Simulation summary

Hf on In's site in InAl3P4 (P-43m) (an ordered alloy) was studied in DD-RSH-CAM (remark: this method missed its lab check on levels), where its ZPL energy for hole capture by the 0 charge state equals 2.08 eV, its Franck-Condon shift d<sub>FC</sub> for capture of a hole by a center of charge 0 equals 0.13 eV, its luminescence peak if a centre of charge 0 captures a hole radiatively equals 1.95 eV and its spectral width of the emission at T = 300 K (h⁺ capture, initial q = 0) equals 0.19 eV. Within RPBE//rev-vdW-DF2, the reaction iPr-amd* → CH3CH(CH3)NC(CH3)NC(CH3)CH3* + H* on Al/Cu-terminated θ-CuAl2(101) (iPr-amd: N,N'-diisopropylacetamidinate) (remark: the barrier may be too low, as DFT didn't follow the whole path) is found to have an E<sub>TS</sub> − E<sub>IS</sub>, with the adsorbed reactant as initial state of 1.51 eV. Within r²SCAN on r²SCAN+rVV10 geometries, a surface Ge atom (bonded to 2 Si and Ge, and to C of the adsorbate; 1.9 Å below the adsorbate-free surface's top heavy atom) beside reacted ZnEt2 (split into C2H5ClZn (with Cl from the slab, on Cl) and C2H5 (on Ge)) on Si0.5Ge0.5(100)-(2×1), with one Cl on each dimer atom (coverage 0.82 per nm²) (remark: one random arrangement of the alloy; other products may be lower) is found to have a ground-state QTAIM charge of Ge of 0.30 e and a Q<sub>Bader</sub> of Ge (final state, incl. core-hole charge) of -0.26 e. Within LAK on r²SCAN geometries, an O atom (bonded to 3 In and 1 Zn; to 3 In and 1 Ga without the defect; 2.69 Å from the defect) at an O vacancy holding one H (charge +1; as H on metal; the missing O was bonded to 1 In, 2 Ga and 1 Zn; nearest metals Ga at 1.8 Å, Zn at 1.8 Å, In at 2.2 Å, Ga at 2.9 Å and In at 3.7 Å) in amorphous 2:1:1 indium-gallium-zinc oxide (remark: such values missed their lab check; a learned potential made the glass) is found to have a ¹⁷O NMR quadrupolar coupling parameter C_Q of 2.67 MHz. Cu on Al's site in alpha-Al2O3 (R-3c) (charge -2, Cu relaxed off the site) was studied in r²SCAN + T-matrix (remark: not checked against measurements; the defect's scattering is probably a little low; a charged defect's resonance can depend on the cell's size), where its lowest resonant phonon-scattering frequency, sharp or broad, from the scattering phase shifts equals 2.8 THz. Within r²SCAN ΔSCF, In on Ga's site next to a vacancy of N in wurtzite GaN (P63mc) (charge +3, atom: In with 3 N at 2.05 to 2.07 Å, part of the defect) (remark: such values missed their lab check, which had only other elements; less sure, as charge may have moved towards the hole) is found to have an In 3d core-level binding energy shift relative to substitutional In on the Ga site in charge state 0 of 1.93 eV and an In 3d XPS shift due to final-state effects (referenced to indium substituting for gallium in the 0 charge state) of -0.20 eV. The reaction Se-Se + H2S → Se-SH + H-Se of one molecule with one Se-Se bond in glassy GeSe<sub>2</sub> (at one 2.34 Å bond picked for a low transition state, with the attacked Se bonded to 1 Se and 1 Ge, and the leaving Se to 1 Se and 1 Ge at an angle of 102° to the bond) was studied in r²SCAN+rVV10 (remark: a learned potential made the glass; other bonds change too), where its zero-point energy correction to the transition-state energy relative to the free gas and the empty glass equals 0.00 eV. Within r²SCAN on r²SCAN+rVV10 geometries, 2H-MoTe<sub>2</sub>:N (P63/mmc, [N] = 5.4×10²⁰ cm⁻³, 2.08% of Te sites) (bulk layered crystal, periodic array of neutral dopants, at the undoped r2SCAN+rVV10 lattice, no spin-orbit coupling) (remark: not checked against measurements; its carriers are neither clearly free nor bound) is found to have a shift upon doping of the lowest component of the split minority-spin CBM of 0.028 eV, a spectral weight of the lowest minority-spin CBM-derived level of 50 %, a doping-induced conduction-band-edge shift ΔE<sub>c</sub> for the second-lowest split component (minority spin) of 0.129 eV and a host CBM character of the second-lowest CBM-derived minority-spin level of 31 %. Within rev-vdW-DF2, Al(Me-amd)Cl adsorbed on Al-terminated NiAl(100) (Me-amd: N,N'-dimethylacetamidinate) is found to have a work function change upon adsorption at one adsorbate per 1.0 nm² of 0.07 eV and a highest harmonic vibrational frequency of the adsorbate of 3006 cm^-1. A C atom (bonded to 3 H and C) of intact adsorbed Si(nPr)(OMe)3 on clean TiN(100) slab (coverage 0.56 per nm²) was studied in r²SCAN ΔSCF on r²SCAN+rVV10 geometries (remark: not checked against measurements), where its initial-state part of the C 1s shift (relative to C bonded to 3 H and C in gaseous Si(nPr)(OMe)3, after adding the adsorbate-free surface's work function) equals 0.28 eV. The band of the Si-N stretch of N bonded to two C and Si (mixed with the symmetric N-C stretch of CH3 bonded to N; one mode per cell) at the reacting site after the step SiMe3(NMe2) → SiMe3* + NMe2* on bare p(2x2) Si(100) slab with buckled Si–Si dimers (1.2 nm² cell) was studied in r²SCAN+rVV10 (remark: not checked against measurements; the product may have lower forms), where its IR intensity per cell from the dynamic dipole normal to the surface equals 3.8 km/mol. FE o-phase HfO<sub>2</sub> (Pca2_1) containing substitutional La (12.5% of cations, filling adjacent bc cation planes in turn) and compensating O vacancies (3.12% of O sites) (stress-free, Hf28La4O62 cell, single domain, axis 1 the long one and 3 along the polarization as counted from fluorite) was studied in HSE06 (remark: not checked against measurements), where its d33 equals -0.8 pm/V, its d31 equals -1.8 pm/V, its d32 equals -1.0 pm/V, its d15 equals -0.4 pm/V, its d24 equals 9.2 pm/V and its clamped-film piezoelectric coefficient d33,f along c equals -1.72 pm/V. Within ωB97M-V//r²SCAN+rVV10, the reaction Zr* + PEt3(g) → Zr(PEt3)* at the added Zr atom (originally bonded to 6 F) on β-ZrF<sub>4</sub>(100) bearing one additional ZrF<sub>4</sub> unit (1.54 nm² cell) (remark: not checked against measurements; a state may be metastable) is found to have a reaction energy for uptake of the ligand of -1.53 eV. gaseous VOBr (name: bromooxovanadium) was studied in binary-encounter-Bethe (BEB) theory on Hartree-Fock orbitals with an ωB97M-V threshold (remark: not checked against measurements), where its total electron-impact ionization cross section at 10 eV equals 0.0340 Å². Within HSE06, interstitial Ni in 3C-SiC (F-43m) (charge +1, 1 unpaired electron) is found to have a distance r(Ni–C) to the nearest C (counting atoms neighbouring Ni or its initial position) of 1.88 Å, a radial force constant for the shortest Ni–C contact (counting C atoms neighbouring Ni or its unrelaxed site) of 12.1 eV/Å², a length of each of the 2nd through 3rd shortest Ni–C contacts, counting neighbors of Ni and of its unrelaxed position of 1.95 Å, a Ni–C bond-stretching force constant k (2nd–3rd closest C among the neighbours of Ni and of its original site) of 10.4 eV/Å², a Ni–C distance (4th nearest C among the neighbors of Ni and of its original site) of 2.06 Å and a stretching constant k(Ni–C) for the 4th nearest C among atoms neighboring Ni or its starting site of 6.8 eV/Å². the gas-phase dissociation La(SiMe3)Cl2 → La(SiMe3)Cl + Cl was studied in PBE0-D3(BJ)//ωB97X-D3(BJ) (remark: not checked against measurements), where its BDE(0 K) equals 5.39 eV. Within ωB97M-V/SMD//B3LYP-D4, the breaking of the Si-O bond in a cluster model of SiO<sub>2</sub>, Si(OH)<sub>2</sub>F-OSi(OH)<sub>3</sub>, on reaction with H<sub>3</sub>PO<sub>4</sub> in the aqueous phase (no further explicit waters, etchant at 1 mol/L, associative path) (remark: this method missed its lab check) is found to have an electronic energy of the reactant complex relative to the isolated reactants of -66.5 kJ mol⁻¹, an E<sub>el</sub>(TS1, Si-O formation) − E<sub>el</sub>(separated reactants) of -41.5 kJ mol⁻¹, a first-intermediate (adduct) electronic energy relative to the free reactants of -42.5 kJ mol⁻¹, an electronic energy of the second saddle point (H transfer) relative to the separated-reactant asymptote of 1.4 kJ mol⁻¹, an E<sub>el</sub>(INT2, adduct) − E<sub>el</sub>(separated reactants) of -13.1 kJ mol⁻¹ and a ΔE(TS3, Si–O cleavage) relative to isolated reactants of -10.5 kJ mol⁻¹. Within rev-vdW-DF2, the band of the bend of OH bonded to two Zn (the lower in wavenumber of 2 such; one mode per cell) at the reacting site after the step O-H* + O-SiH2(NEt2)* → (O)2SiH2* + HNEt2 (earlier: SiH2(NEt2)2 binds at O-H and loses NEt2 as HNEt2) on amorphous InGaZnO4 with 6.9 OH per nm² (1.2 nm² cell) (remark: such values missed their lab check in r2SCAN+rVV10; one small patch, and a learned potential made the glass; the product may have lower forms) is found to have a harm. freq. of 577 cm^-1. Ti(cyclo[CCHCHCHCH])/Ti<sub>5</sub>Si<sub>3</sub>(0001) (mixed Si/Ti termination) was studied in rev-vdW-DF2 (remark: this method missed its lab check; the program warned about an electronic state), where its formation energy referenced to solid Ti and gas-phase CH<sub>4</sub> and H<sub>2</sub> equals 3.82 eV. Within PBEsol, an isolated W adatom on 2 ML of pseudomorphic Nb on Ta(110) (remark: not checked against measurements; the added element's arrangement is assumed) is found to have an activation energy for adatom hopping along the easiest direction of 0.540 eV. the reaction Mo((CH3)3CN)2(N(CH3)2)2* → Mo((CH3)3CN)2(CH3NCH2)(N(CH3)2)* + H* on Mo(321) precovered with 7.8 H per nm² (1.67 nm² cell) was studied in harmonic transition-state theory on RPBE//rev-vdW-DF2 (remark: may be too fast, as any rise to the separated fragments isn't counted; the reactant is unbound in this method, so this means little), where its log10 of the rate constant of the forward reaction in s⁻¹ at 200 °C equals 5.7, its log10 of the rate constant of the forward reaction in s⁻¹ at 300 °C equals 7.1 and its log10 of the rate constant of the forward reaction in s⁻¹ at 400 °C equals 8.0. Within HSE06, the F<sub>O</sub>–F<sub>O</sub> center in ordered Hf<sub>0.5</sub>Zr<sub>0.5</sub>O<sub>2</sub> (Pc, no. 7) (polar orthorhombic phase, Hf and Zr in alternate (001) planes, charge +1, spin 1/2, on the O site with 1 Hf and 2 Zr at a mean 2.11 Å and the O site with 2 Hf and 1 Zr at a mean 2.11 Å, about C1 symmetry, nucleus: Zr with 7 O at 2.06 to 2.26 Å, 3.42 Å from the atom with the most spin) (remark: hardly checked against measurements for such a metal; this charge is never the stable one; much of the isotropic part may be the PAW potential's error; the isotropic part is numerically unsure by about 3 MHz; the orbital term is left out, and may be large; the isotropic part lacks core polarization) is found to have a ⁹¹Zr Fermi contact term A<sub>iso</sub> of -16.2 MHz. The Va<sub>N</sub>–Hf<sub>Al</sub> center in wurtzite AlN (charge 0, spin 1, about Cs symmetry, nucleus: Al with 4 N at 1.87 to 1.90 Å, 5.31 Å from the atom with the most spin, mean of 2 alike) was studied in PBEsol on HSE06 geometries (remark: the isotropic part lacks core polarization), where its a<sub>iso</sub>(²⁷Al) equals 11.8 MHz and its ²⁷Al anisotropic hyperfine constant b (A∥ = a + 2b) equals 0.92 MHz. A gain peak (mostly the bend of NH bonded to two Si; the higher in wavenumber of 2 such) in the infrared difference spectrum (after less before, reacting groups only, field normal to the surface, 20 cm-1 line width) of the step Ru(chd)(CO)3 → Ru(chd)(CO)2* + CO (chd = 1,3-cyclohexadiene) on β-Si<sub>3</sub>N<sub>4</sub>(0001) functionalized with NH<sub>2</sub> at 6.0/nm² and NH at 6.0/nm² (1.5 nm² cell) was studied in r²SCAN+rVV10 (remark: not checked against measurements; the product may have lower forms), where its IR band strength gained per cell, quoted for a single line with the same peak height equals 9.4 km/mol. Al on Ge's site next to S on Ge's site in diamond-cubic Ge (Fd-3m) (net spin 0 μB at charge +1 and 1 μB at charge 0) was studied in DD-r²SCAN (remark: depends on the cell's size), where its trap level E<sub>t</sub> − E<sub>v</sub> (+/0) equals 0.44 eV and its trap depth E<sub>c</sub> − E<sub>t</sub> (+/0) equals 0.26 eV. An ordered monolayer of the phosphonic acid C12H27O3P (R-PO(OH)2 → RPO3H* + ½ H2, R = dodecyl) on unmodified TiC (100) surface (3.57 molecules per nm², 1 per cell) was studied in rev-vdW-DF2 (remark: this kind of calculation missed its lab check; such tilts were far too large), where its chain tilt with respect to the substrate normal equals 51 °. Within ωB97M-V//r²SCAN+rVV10, the reaction CH3* + H* → CH4(g) (recombinative desorption) at two bonded surface atoms (Ga-CH3 and N-H) on otherwise clean GaN(10-10), with one In atom in the nearest like top site that isn't bonded to the site (1.32 nm² cell) (remark: r2SCAN+rVV10 missed its lab check on barriers) is found to have an activation energy barrier (E<sub>a</sub>) of 2.62 eV and an activation energy of the reverse reaction starting from the adsorbed products of 1.15 eV. Within rev-vdW-DF2, N<sub>2</sub>H<sub>4</sub>* → NH<sub>2</sub>NH* + H* on Ru(0001) with 2.9 trimethylenemethane units per nm² preadsorbed (1.02 nm² cell, tmm: trimethylenemethane) (remark: this method missed its lab check on clean surfaces' barriers) is found to have an E<sub>TS</sub> − E<sub>IS</sub>, with the adsorbed reactant as initial state of 0.72 eV, a transition-state energy relative to the separately adsorbed products of 1.35 eV and a TS energy shift, covered minus clean surface, gas-referenced of 0.94 eV. Within r²SCAN+rVV10//rev-vdW-DF2, SiH3 adsorbed on Si-terminated IrSi(011) (axes b < a < c) precovered with 4.4 PF3 per nm² (1.57 nm² cell) (remark: the same calculation in rev-vdW-DF2 missed its lab check on clean surfaces; an adsorbed state may be short-lived) is found to have a reaction energy of formation from gaseous SiH<sub>4</sub> and gaseous H<sub>2</sub> of -0.80 eV and a ΔΔE_ads vs. clean surface (positive = weaker binding) of 0.88 eV. Within PBEsol, the band of the Si-O stretch of OH bonded to Si (mixed with the bend of OH bonded to Si; antisymmetric Si-O stretch of OH bonded to Si; 5 modes per cell) at the reacting site before the step Si-O-H* + HfCl4 → Si-O-HfCl3* + HCl (earlier: SiCl4 binds at O-H and loses Cl as HCl, then H2O replaces the grafted group's Cl with OH, releasing HCl (three times)) on α-cristobalite SiO<sub>2</sub>(101) surface with 4.9 single silanol groups per nm² (1.6 nm² cell) (remark: not checked against measurements) is found to have an IR intensity per cell from the dynamic dipole normal to the surface of 190 km/mol. N on B's site next to interstitial H in h-BN (P63/mmc) (at the measured lattice, charge 0, spin 1/2, about Cs symmetry, nucleus: B with 3 N at 1.42 to 1.46 Å, 2.92 Å from the atom with the most spin, mean of 2 alike) was studied in r²SCAN on HSE06 geometries (remark: in a test radical the isotropic part was over 25% off the all-electron value), where its ¹¹B isotropic HFCC equals -0.11 MHz and its axial part b of the boron-11 hyperfine tensor (where A∥ = a + 2b) equals 0.76 MHz. Within LAK on r²SCAN geometries, an O vacancy holding one H (charge 0; with one electron trapped on metals) in amorphous oxide of In and Ga in the atomic ratio 3:1 (remark: not checked against measurements; a learned potential made the glass; such forms are almost never the stable ones; some sites may ionize in a larger cell) is found to have a standard deviation of the full EPR spectrum due to In, Ga and H hyperfine coupling, averaged over 6 sites of 337.9 mT, a square root of the second central moment of the full In, Ga and H EPR hyperfine pattern, minimum over 6 sites of 64.5 mT, a SD of the complete ESR hyperfine pattern from In, Ga and H (maximum of 6 sites) of 721.4 mT and a spread in overall ESR rms width from combined In, Ga and H hfs (1σ over 6 sites) of 243.8 mT.